[LDA on r²SCAN+rVV10 geometries] unsupported (101) nanosheet comprising 6 cationic layers of t-HfO2 (P42/nmc), orientation given for a 3.6 × 3.6 × 5.2 Å bulk cell, uncapped, samarium doping in the second cation plane, 2 Sm in place of Hf with 1 oxygen vacancy per 45 Å² cell (remark: not checked against measurements; the doped film is only metastable): solution energy (taking up bixbyite Sm2O3 and giving off monoclinic HfO2) = -0.724 eV per Sm, change in vacuum-level discontinuity on dopant incorporation (surface near the dopants minus remote surface) = -1.19 eV